crystal & symmetry & theory & unit cell dimension a [Å] & cell length b [Å] & cell length c [Å] \\
\hline
Mg6CdZnO8 & Cmmm & r²SCAN & 6.077 & 17.25 & 3.027 \\